Simulation summary

crystal, space group, case, method, remark, result
Pt3Pd3GeSi2, P3, "neutral Pt vacancy, 27-atom cell", HSE06, -, DOS within ~0.4 eV of E_F 0.181 states/eV per atom
Pt3NiO8, -, "neutral Ni on the Pt site in a sheet, 36-site supercell", HISS, -, calculated largest gap near E_F 2.664 eV; calculated energy gap between occupied and unoccupied states 2.664 eV
La3Ag2Al4, -, "slab cut parallel to the (001) plane, around 8 Å in thickness, indices relative to the ordered structure's axes", GAM, -, workfunction 3.23 eV
CdGaSbSe, R3m, "(11-20) surface, 19.4 Å film", HISS+SOC, -, calculated band gap 1.47 eV
Ba3SrTa2O9, No. 164, -, HISS, -, calculated largest gap near E_F 5.731 eV; calculated energy gap between occupied and unoccupied states 5.731 eV
Rb2CdF2Cl2, -, "(100) film, about 9 Å thick (on the ordered crystal's own axes), with Cu for the outermost Cd", r²SCAN, -, max. atomic spin moment m_s 0.680 μ_B
TaVPt4Ni2, No. 21, -, r²SCAN, -, DOS within ~0.4 eV of E_F 0.674 states/eV per atom; spin polarisation near the Fermi level 30.94 %; max. atomic spin moment m_s 1.227 μ_B; enthalpy of mixing ΔH_mix from the I-4m2 end members TaPt2Ni and VPt2Ni -1.203 meV per atom
(101)-oriented Sr2Ag surface, No. 140, d_slab = 15.8 Å, WC, doubtful: it includes the strain energy of another functional's geometry, surface energy 0.45 J/m2
(100)-oriented CrFeCo2 surface, No. 119, d_slab = 3.5 Å, GGA-PBEsol, -, average nearest-neighbor distance ⟨d_NN⟩ 2.341 angstrom; slab thickness between the outermost nuclei 2.654 angstrom; minimum nearest-neighbour distance 2.223 angstrom
alpha-V2O5, Pmmn, "(100) surface, 7.1 Å film", vdW-DF3-opt2, doubtful: it includes the strain energy of another functional's geometry, surface energy 0.57 J/m2
CdIn2Se4, No. 42, "Sc substitutional on In (site 2 of 2), on 1 of 8 sublattice sites", LDA, doubtful: it includes the strain energy of another functional's geometry, ΔE_sub -2.06 eV
KNa2NiO2, No. 139, "neutral vacancy on the Ni sublattice, 30-atom cell, chemical potentials of the pure elements", r2SCAN+rVV10, "doubtful: the cells may be in different spin or electronic states, so their differences needn't come from the stated change", E_f 0.31 eV
(100)-oriented KNaNbOF5 surface, No. 129, d_slab = 6.0 Å, GGA-PBEsol, -, surface energy 0.22 J/m2
TaCrAlC, P63mc, "(10-10) surface, 12.9 Å film", GGA-PBEsol, -, surface energy 3.13 J/m2
Cs2NbSeCl5, No. 107, "Te substitutional on Se, on 1 of 4 sublattice sites", MS0, doubtful: it includes the strain energy of another functional's geometry, ΔE_sub 0.95 eV
CaNbO3, R3c, "Fe substituting for Ca, 1 in 6", HSE06, doubtful, cell spin magnetic moment 2.852 μ_B